{"formula": "Na2SnS3", "sg": "C2/m", "xc": "r2SCAN+rVV10", "E_form [eV per atom]": -1.05}